formula	system	functional	remark	preferred charge state in the p-type limit (Fermi level at the GaN VBM) [e]	lowest-energy charge state with the Fermi level at the GaN CBM [e]
O vacancy with added F near the interface of SiO2 on the polar faces of GaN	0.7 Å into amorphous SiO2 from interface 1 (Ga face, (0001), of GaN)	HISS	one site in one model; shallow levels aren't counted	1	0.00